First-principles data

According to HSE06 hybrid DFT, LiPN2 (space group Pna21) (temperature: 300) has a lattice thermal conductivity along c at 300 K by the Boltzmann equation in HSE06 of 49.58 W/(m K).